With r2SCAN+U, we obtain for Ti2O3 (space group Cm) an energy above hull of 34 meV/atom and a density of 4.32 g/cm³. In experiments on Ti2O3 (corundum, R-3c), the density is 4486 kg/m³ (calculated density).
With r2SCAN with spin–orbit coupling, we obtain for CaPbTi2O6 (space group Amm2) a r2SCAN gap with the coupling of 2.71 eV.